First-principles data

When SiGe (P3m1) (+2.4% biaxial strain in the (0001) plane) is calculated with PET-OMAD-S (machine-learned potential), the lowest zone-centre optic mode frequency (negative when imaginary) is 63.60 cm^-1.
We ran PBEsol on monoclinic Fe3Pd (C2/m) and found that its N(E) within ~0.2 eV of EF is 0.967 states/eV per atom, its spin polarization around the Fermi energy is -66.82 % and its largest local magnetic moment (spin contribution) is 2.659 μ_B.
When Ba3SrMn4F16 (Cm) is calculated with PBE+U, the average volume per atom is 16.4 Å³ per atom.
When rhombohedral NbO6Sc2Sr (R32) (at a pressure of 4.5 GPa) is calculated with r2SCAN+SOC, the average volume per atom is 12.3 Å³ per atom.
When tetragonal B2Ga2InN5 (I-4m2) is calculated with PBE+D3(BJ), the formation enthalpy is -0.30 eV atom⁻¹.
We ran CHGNet 0.3.0 (machine-learned potential) on rhombohedral GaO3Sc (R3c) and found that its average volume per atom is 11.0 Å³ per atom.
When TaNb2ZrN4 (R3m) is calculated with PET-MAD-S 1.6 (machine-learned potential), the lowest zone-centre optic mode frequency (negative when imaginary) is 92.59 cm^-1.
We ran HSE06@PBE on PbAsO3 (Fm-3m) (at 8 GPa) and found that its computed Eg^dir is 2.133 eV.